Simulation summary

1. beta-gallium oxide in C2/m, Se-for-O substitution, oxygen site having 4 gallium neighbours, mean distance 2.01 Å, excess of spin-up over spin-down worth 0 μB at charge +6 and 1 μB at charge +5: DD-r²SCAN (remark: it has rearranged away from the named sites; one charge is never the lowest (negative U); an unsure charge correction; the host also self-traps holes; from an extrapolated curve; such barriers missed their lab check, and real ones can be far lower) Marcus-theory energy barrier to hole capture, initial charge +5 0.01 eV